First-principles data

Mo3InS3 (P63/m) by r2SCAN => unit cell dimension a 8.716 Å, c-axis length 4.433 Å, mass density 5.681 g/cm3, avg. NN distance r_NN 2.600 Å, min. internuclear distance 2.478 Å
Al4AsIn3P6 (Cm) by r2SCAN => unit cell dimension a 13.31 Å, unit cell dimension b 4.018 Å, c-axis length 12.08 Å
I3RuY3 (P2_1/m), Sc at the Y position (Sc_{Y}) (12-fold site), 1 in 12 by r2SCAN => unit cell dimension a 8.791 Å, unit cell dimension b 4.222 Å, c-axis length 12.30 Å, mean nearest-neighbor distance d_NN of the dopant site 2.518 Å, relative variation of the volume per atom -0.269 %
tetragonal gadolinium molybdate, S at the O position (S_{O}) (site 3 of 4), 1 in 24 by PBEsol => unit cell dimension a 7.438 Å, c-axis length 10.54 Å, mean nearest-neighbor distance d_NN of the dopant site 2.171 Å, relative variation of the volume per atom -0.236 %
FePd9Ti2 (P4/mmm), Hf at the Ti position (Hf_{Ti}), 1 in 8 by r2SCAN => unit cell dimension a 3.892 Å, c-axis length 11.68 Å, average distance from the impurity site to the 12 nearest atoms 2.782 Å, relative variation of the volume per atom 0.602 %
AuKTe2 (P4/mbm) by HSE06 => unit cell dimension a 8.319 Å, c-axis length 3.991 Å
InGaPAs (P-4m2) by HSE06 => unit cell dimension a 4.084 Å, c-axis length 11.63 Å
monoclinic tungsten diphosphide, vanadium at the W position, 1 in 12 by r2SCAN => unit cell dimension a 8.484 Å, unit cell dimension b 3.186 Å, c-axis length 7.435 Å, average distance from the impurity site to the 11 nearest atoms 2.654 Å, relative variation of the volume per atom -0.523 %